Computed values

Gd/InGaAs2(001) stack; r²SCAN; specific interfacial energy: -3.56 J m-2
cubic CdTe(110)/cubic AlP(110) stack; r2SCAN+rVV10; work of separation: 0.58 J m-2; shortest nearest-neighbor distance across the interface: 2.48 Å; interface dipole barrier: -0.50 eV
amorphous Ho2O3 on InP; r²SCAN (remark: a learned potential made the glass; this method failed its lab check); ρ (insulator): 8.359 g/cc; ion-clamped dielectric constant of the insulator: 3.783
R-3m TlBiTe2(10-14) on I4/mmm SnF4(001); r2SCAN+rVV10; work of separation: 0.32 J m-2; shortest nearest-neighbor distance across the interface: 2.97 Å; interface dipole barrier: -2.25 eV
tetragonal V3B2(100)/tetragonal BaS3(100) stack; r2SCAN+rVV10; shortest nearest-neighbor distance across the interface: 1.87 Å; interface dipole barrier: -0.56 eV
Gd on diamond(111); r²SCAN; specific interfacial energy: 1.90 J m-2
Zr-terminated orthorhombic perovskite-type SrZrO3(010) with an Ag(111) overlayer; r2SCAN+rVV10 (remark: this method failed a lab check: a work of adhesion's change between two substrates); work of separation: 0.88 J m-2; work of adhesion (lesser of the work of separation and twice the metal surface energy): 0.88 J m-2; Young contact angle θ_Y: 107 deg
cubic PbTe(111) on a cubic CdTe(111)B substrate, lattice match 3; r2SCAN+rVV10 (remark: this method missed its lab check); valence band offset of PbTe with respect to CdTe: 0.03 eV; conduction band offset of PbTe with respect to CdTe: -0.62 eV [experimental value: the interface of PbTe with CdTe: valence band offset = 0.135 eV (in size, (111) face, PbTe on CdTe(111)B, photoemission), conduction band offset = 1.145 eV (in size, (111) face, PbTe on CdTe(111)B, photoemission)]
La2Ni3/AlGaN2(10-10) stack; r2SCAN with HSE06 band edges (remark: this method failed its lab check); n-type barrier height: 2.33 eV; p-type barrier height: 1.86 eV
TiN/GaN(0001) stack; r²SCAN; specific interfacial energy: 1.15 J m-2
Pnma GeS(100) on F-43m InAs(110); r2SCAN+rVV10 with HSE06 band edges; valence band offset of GeS with respect to InAs: 0.04 eV; conduction band offset of GeS with respect to InAs: 1.44 eV
F-43m CdS(110) on F-43m CdSe(110); r2SCAN+rVV10 with dielectric-dependent hybrid r2SCAN band edges; valence band offset of CdS with respect to CdSe: -0.65 eV